DFT results

ωB97X-D3(BJ) gives gaseous SeF3⁻ (singlet, anion of: selenium trifluoride) a shortest centre–ligand Se–F bond distance of 1.771 Å, a longest Se–F distance from the central atom to a ligand of 1.919 Å, a min ∠F-Se-F of 86 degrees and a widest angle at selenium between two Se–F bonds of 172 degrees.